First-principles data

HSE06 on r2SCAN geometries predicts that a Zn atom (bonded to 4 O; 3.25 Å from the defect) at an O vacancy holding one H (charge -1; as H on metal; the missing O was bonded to 4 Zn; nearest metals Zn at 1.9 Å, Zn at 2.0 Å, Zn at 2.1 Å, Zn at 2.2 Å and Zn at 3.4 Å) in gallium zinc oxide (amorphous, 1 Ga per 5 Zn) (remark: such values missed their lab check; a learned potential made the glass; it may ionize in a larger cell; metals trap two of the electrons, and in HSE06 such forms are almost never as stable as charge +1) has a ⁶⁷Zn quadrupolar coupling constant C_Q of 16.6 MHz. HSE06 on r2SCAN geometries gives a Zn atom (bonded to 4 O; 3.74 Å from the defect) at an O vacancy (charge 0; the missing O was bonded to 1 Ga and 3 Zn; nearest metals Zn at 1.5 Å, Zn at 1.6 Å, Zn at 1.9 Å, Ga at 1.9 Å and Zn at 3.7 Å) in gallium zinc oxide (amorphous, 1 Ga per 1 Zn) (remark: such values missed their lab check; a learned potential made the glass) a ⁶⁷Zn quadrupolar coupling constant C_Q of 32.0 MHz. LAK on r2SCAN geometries predicts that a Zn atom (bonded to 4 O; 3.71 Å from the defect) at an O vacancy with one H 3.5 Å away (charge -1; as H on metal; the missing O was bonded to 1 In and 3 Zn; the metals nearest to the vacant site are In at 1.6 Å, Zn at 1.9 Å, Zn at 2.6 Å, Zn at 2.6 Å and Zn at 3.0 Å) in amorphous In-Zn oxide (In:Zn = 1:5) (remark: such values missed their lab check; a learned potential made the glass; metals trap two of the electrons, and in HSE06 such forms are almost never as stable as charge +1; includes a lasting rearrangement of the glass) has a ⁶⁷Zn quadrupolar coupling constant C_Q of -23.7 MHz. HSE06 on r2SCAN geometries predicts that a Zn atom (bonded to 4 O; 3.92 Å from the defect) at an O vacancy (charge 0; the missing O was bonded to 3 In and 1 Zn; nearest metals In at 1.7 Å, In at 2.2 Å, Zn at 2.3 Å, In at 2.7 Å and Zn at 3.4 Å) in indium zinc oxide (amorphous, 2 In per 1 Zn) (remark: such values missed their lab check; a learned potential made the glass; it may ionize in a larger cell) has a ⁶⁷Zn quadrupolar coupling constant C_Q of 24.7 MHz. HSE06 on r2SCAN geometries gives a Zn atom (bonded to 4 O; 3.68 Å from the defect) at an O vacancy (charge +2; the missing O was bonded to 1 In and 2 Zn; nearest metals Zn at 2.2 Å, In at 2.2 Å, Zn at 2.2 Å, Zn at 2.5 Å and Zn at 2.8 Å) in indium zinc oxide (amorphous, 1 In per 3 Zn) (remark: such values missed their lab check; a learned potential made the glass) a ⁶⁷Zn quadrupolar coupling constant C_Q of 20.2 MHz. HSE06 on r2SCAN geometries gives a Zn atom (bonded to 5 O at 2.01 to 2.36 Å) in amorphous oxide with a metal composition of In:Ga:Zn = 1:3:6 (defect-free, quenched sample 5) (remark: such values missed their lab check; a learned potential made the glass) a ⁶⁷Zn quadrupolar coupling constant C_Q of 16.8 MHz. HSE06 on r2SCAN geometries predicts that a Zn atom (bonded to 4 O at 1.96 to 2.04 Å) (the lower in coupling of 2 such) in amorphous In-Zn oxide (In:Zn = 1:2) (defect-free, quenched sample 4) (remark: such values missed their lab check; a learned potential made the glass) has a ⁶⁷Zn quadrupolar coupling constant C_Q of 15.1 MHz. HSE06 on r2SCAN geometries gives a Zn atom (bonded to 5 O at 2.04 to 2.16 Å) in amorphous oxide with a metal composition of In:Ga:Zn = 2:1:3 (defect-free, quenched sample 6) (remark: such values missed their lab check; a learned potential made the glass) a ⁶⁷Zn quadrupolar coupling constant C_Q of 17.4 MHz. LAK on r2SCAN geometries gives a Zn atom (neighbours O at 1.91, 2.03 and 2.05 Å; H at 1.66 Å; nearest metal Zn at 2.55 Å; 1.66 Å from the defect) at an O vacancy holding two H (charge 0; as two H on metals; the missing O was bonded to 1 Ga and 3 Zn; nearest metals Ga at 1.7 Å, Zn at 2.2 Å, Zn at 2.4 Å, Zn at 2.5 Å and Zn at 3.3 Å) in amorphous Ga-Zn oxide (Ga:Zn = 1:2) (remark: such values missed their lab check; a learned potential made the glass; includes a lasting rearrangement of the glass) a ⁶⁷Zn quadrupolar coupling constant C_Q of -21.5 MHz and a quadrupolar asymmetry of 0.67. r²SCAN gives a Zn atom (neighbours O at 1.88, 1.90 and 2.13 Å; H at 1.63 Å; nearest metal Zn at 2.78 Å; 1.63 Å from the defect) at an O vacancy holding one H (charge -1; as H on metal; the missing O was bonded to 1 In and 2 Zn; nearest metals Zn at 1.9 Å, Zn at 2.0 Å, In at 2.4 Å, In at 2.7 Å and Zn at 2.8 Å) in amorphous oxide with a metal composition of In:Ga:Zn = 5:1:6 (remark: such values missed their lab check; a learned potential made the glass; metals trap two of the electrons, and in HSE06 such forms are almost never as stable as charge +1) a ⁶⁷Zn quadrupolar coupling constant C_Q of 28.7 MHz and a quadrupolar asymmetry of 0.70. LAK on r2SCAN geometries gives a Zn atom (neighbours O at 1.84, 1.85 and 1.99 Å; nearest metal Ga at 2.96 Å; 2.58 Å from the defect) at an O vacancy (charge +2; the missing O was bonded to 2 Ga and 1 Zn; nearest metals Zn at 2.6 Å, Ga at 2.9 Å, Ga at 3.0 Å, Zn at 3.1 Å and Zn at 3.2 Å) in amorphous oxide with a metal composition of In:Ga:Zn = 1:1:2 (remark: such values missed their lab check; a learned potential made the glass; includes a lasting rearrangement of the glass) a ⁶⁷Zn quadrupolar coupling constant C_Q of 51.3 MHz and a quadrupolar asymmetry of 0.62. LAK on r2SCAN geometries predicts that a Zn atom (bonded to 5 O; 3.46 Å from the defect) at an O vacancy (charge 0; the missing O was bonded to 1 In and 2 Ga; nearest metals Ga at 1.7 Å, Ga at 1.8 Å, In at 2.6 Å, In at 3.2 Å and Zn at 3.5 Å) in amorphous oxide with a metal composition of In:Ga:Zn = 2:3:1 (remark: such values missed their lab check; a learned potential made the glass) has a ⁶⁷Zn quadrupolar coupling constant C_Q of -24.2 MHz. LAK on r2SCAN geometries gives a Zn atom (bonded to 4 O; 2.60 Å from the defect) at an O vacancy holding two H (charge 0; as two H on metals; the missing O was bonded to 1 In, 1 Ga and 2 Zn; nearest metals Ga at 1.8 Å, Zn at 2.1 Å, In at 2.4 Å, Zn at 2.6 Å and Ga at 3.3 Å) in amorphous In-Ga-Zn oxide (In:Ga:Zn = 1:1:4) (remark: such values missed their lab check; a learned potential made the glass) a ⁶⁷Zn quadrupolar coupling constant C_Q of -18.5 MHz. HSE06 on r2SCAN geometries gives a Zn atom (bonded to 4 O; 3.30 Å from the defect) at interstitial H (charge +1; as a hydroxyl; nearest metals Zn at 2.6 Å, In at 2.7 Å, In at 3.0 Å, In at 3.0 Å and In at 3.0 Å) in amorphous oxide with a metal composition of In:Ga:Zn = 2:1:1 (remark: such values missed their lab check; a learned potential made the glass; includes a lasting rearrangement of the glass) a ⁶⁷Zn quadrupolar coupling constant C_Q of 16.9 MHz. r²SCAN predicts that a Zn atom (bonded to 4 O; 3.58 Å from the defect) at an O vacancy with one H 2.1 Å away (charge -1; as H on metal; the missing O was bonded to 1 Ga and 2 Zn; the metals nearest to the vacant site are Zn at 1.4 Å, Ga at 1.6 Å, Zn at 2.8 Å, Zn at 3.4 Å and Zn at 3.6 Å) in amorphous InGaZnO₄ (remark: such values missed their lab check; a learned potential made the glass; metals trap two of the electrons, and in HSE06 such forms are almost never as stable as charge +1) has a ⁶⁷Zn quadrupolar coupling constant C_Q of 44.5 MHz and a quadrupolar asymmetry of 0.43. HSE06 on r2SCAN geometries gives a Zn atom (bonded to 4 O at 1.97 to 2.04 Å) in gallium zinc oxide (amorphous, 5 Ga per 1 Zn) (defect-free, quenched sample 6) (remark: such values missed their lab check; a learned potential made the glass) a ⁶⁷Zn quadrupolar coupling constant C_Q of 16.2 MHz. r²SCAN predicts that a Zn atom (bonded to 4 O; 3.62 Å from the defect) at an O vacancy (charge +2; the missing O was bonded to 1 In, 1 Ga and 1 Zn; nearest metals Ga at 2.2 Å, In at 2.5 Å, Zn at 2.6 Å, In at 3.1 Å and Ga at 3.5 Å) in amorphous In-Ga-Zn oxide (In:Ga:Zn = 3:2:1) (remark: such values missed their lab check; a learned potential made the glass) has a ⁶⁷Zn quadrupolar coupling constant C_Q of 25.0 MHz and a quadrupolar asymmetry of 0.64. LAK on r2SCAN geometries gives a Zn atom (bonded to 4 O; 3.73 Å from the defect) at an O vacancy (charge +2; the missing O was bonded to 1 In and 2 Zn; nearest metals Zn at 2.1 Å, Zn at 2.1 Å, In at 2.5 Å, In at 3.4 Å and Zn at 3.5 Å) in indium zinc oxide (amorphous, 1 In per 1 Zn) (remark: such values missed their lab check; a learned potential made the glass) a ⁶⁷Zn quadrupolar coupling constant C_Q of 17.3 MHz. HSE06 on r2SCAN geometries gives a Zn atom (bonded to 4 O; 3.97 Å from the defect) at interstitial H (charge -1; as H on metal; nearest metals Ga at 1.6 Å, Zn at 1.8 Å, Zn at 3.0 Å, Ga at 3.4 Å and Ga at 3.4 Å) in gallium zinc oxide (amorphous, 2 Ga per 1 Zn) (remark: such values missed their lab check; a learned potential made the glass; usually not the lowest form at this charge) a ⁶⁷Zn quadrupolar coupling constant C_Q of 18.4 MHz.